LDA (VWN) gives YLu5Ru4Ni2 (I4/mmm) a calculated band gap of 0.00 eV. HISS predicts that Zr6CSb (R-3, No. 148) has a calculated band gap of 0.00 eV. TASK predicts that Li2MgI4 (Imma, No. 74) has a calculated band gap of 4.58 eV. TASK gives Sb2S3 (Fddd, No. 70) a calculated band gap of 0.65 eV. Measurements on Sb2S3 (Pnma) find a band gap of 1.7 eV (0 K). LAK gives TiTa2Mo (P4/mmm, No. 123) a calculated band gap of 0.00 eV. DD-RSH-CAM gives C20Br14N4 (P-1, No. 2) (under 3 GPa pressure) a calculated band gap of 2.67 eV. revTPSS predicts that Rh3Zn2 (R-3m, No. 166) has a calculated band gap of 0.00 eV. HSE06+D3 predicts that AgTaI6 (C2/m, No. 12) (at the lattice parameters of NaTaI6) has a calculated band gap of 1.08 eV.